DFT results

## hexagonal hafnium dibromide (P6₃/mmc)
HSE06+D3 results
energy of formation: -1.3 eV per atom

## orthorhombic Nb₂Ti (Fmmm)
r²SCAN+rVV10 results
net moment: 0.0 μB per atom